Simulation summary

| Crystal | Space group | System | Functional | Remark | D(E) averaged from about 0.2 eV below to about 0.2 eV above EF [states/eV per atom] |
|---|---|---|---|---|---|
| SbB3N4 | P-6m2 | on the lattice of AlB3N4 | GFN1-xTB (tight binding) | doubtful: it relaxed to a cell whose proportions differ from the given one's by over 8% | 0.133 |